At the HSE level, Ba2SbAsO7 (Imma) (remark: doubtful: it includes the strain energy of another functional's geometry) shows a mixing energy relative to Ba$_2$Sb$_2$O$_7$ and Ba$_2$As$_2$O$_7$ in the Imma structure of -30.85 meV atom⁻¹.